formula	symmetry	theory	incompressibility [GPa]
orthorhombic ScAlB4	Pmmm, no. 47	PET-OMAD-S (machine-learned potential)	191
monoclinic NaSr2LaSe4	P2/m, no. 10	PET-OMAD-S (machine-learned potential)	39